First-principles data

Q: What does PySCF (B3LYP, small basis) give for BF(N1CC1)2 at 400 °C?
A: The reaction energy on oxide is -0.35 eV, the log10 of the selectivity for oxide is 1.59, the log10 of the exposure that coats the hole, in Pa·s is 5.91 and the log10 of the slower surface's coated share is -1.12.

Task: estimate the PySCF (B3LYP, small basis) result for Ge(OMe)(N1CCC1)3, 100 °C.
Answer: reaction energy on oxide -0.43 eV, log10 of the exposure that coats the hole, in Pa·s 3.19 and log10 of the slower surface's coated share -14.2

Task: estimate the B3LYP-D3(BJ) result for (CH3)2CHBCl2 at a temperature of 100 °C.
Answer: reaction energy on oxide -0.64 eV

Task: estimate the B3LYP-D3(BJ) result for N,N,1,1-tetramethylsilanamine (120 °C).
Answer: reaction energy on oxide -0.77 eV

Task: estimate the B3LYP-D3(BJ) result for methoxytris(dimethylamino)silane (220 °C).
Answer: reaction energy on oxide -0.82 eV